Within r2SCAN, rhombohedral NiGaSi2O6 [#146] (R3 ordering, 46% unlike pairs) (remark: doubtful: a label or description may not fit the structure that was computed) is found to have an energy relative to the R3 ordering with 100% unlike pairs of -142.3 meV/atom.

Within vdW-DF-cx, tetragonal La2Pd3CuIn4 [#115] (remark: doubtful: it includes the strain energy of another functional's geometry) is found to have an enthalpy of formation of -0.51 eV atom⁻¹.

tetragonal Sr2Zr2N5 [#123] was studied in PBEsol, where its N(E) within ~0.2 eV of E_F equals 0.555 states/eV per atom, its G_Hill equals 38.93 GPa, its E_VRH equals 105.2 GPa, its single-crystal elastic constant C11 equals 190.1 GPa, its single-crystal elastic constant C12 equals 95.26 GPa and its single-crystal elastic constant C13 equals 85.10 GPa.

Within PET-OMAD-S (machine-learned potential), monoclinic Ag2ZnS2 [#14] is found to have an enthalpy of formation of -0.21 eV atom⁻¹.

paramontroseite VO2 [Pnma] (+2% uniaxial strain along [001]) was studied in PBEsol, where its net magnetization equals 0.33 Bohr magnetons per atom.

AuSbO2 [R-3m] (-3% biaxial strain in the (0001) plane, other dimensions held) was studied in MS1, where its energy relative to the unstrained structure equals 21.93 meV/atom and its average in-plane stress (σ_xx + σ_yy)/2 (tensile > 0) equals -6.794 GPa.

Within rVV10, triclinic CaC2 [#2] is found to have a computed smallest direct gap of 2.461 eV.

Within TASK, tetragonal ZnLi2SiTe4 [#121] is found to have an average electron effective mass of 0.29 mₑ.